First-principles data

Formula, Symmetry, Functional, Result
NaNiUS3, Cmcm, r²SCAN, average Bader volume per Na atom 9.9 Å^3; average Bader volume per Ni atom 12.7 Å^3; average Bader volume per U atom 18.8 Å^3; average Bader volume per S atom 27.8 Å^3
Rb2SrCaCl6, P21/c, r²SCAN+rVV10, average Bader volume per Rb atom 28.7 Å^3; average Bader volume per Sr atom 18.3 Å^3; average Bader volume per Ca atom 12.9 Å^3; average Bader volume per Cl atom 36.5 Å^3
Sc2MgAg2Au2In, P-4m2, r²SCAN, average Bader volume per Sc atom 11.2 Å^3; average Bader volume per Mg atom 5.9 Å^3; average Bader volume per Ag atom 22.9 Å^3; average Bader volume per Au atom 28.2 Å^3; average Bader volume per In atom 19.6 Å^3
C30H22Co2N4O10, P-1, r²SCAN+rVV10, average Bader volume per N atom 12.5 Å^3; average Bader volume per H atom 5.4 Å^3; average Bader volume per Co atom 9.8 Å^3; average Bader volume per C atom 9.3 Å^3; average Bader volume per O atom 16.3 Å^3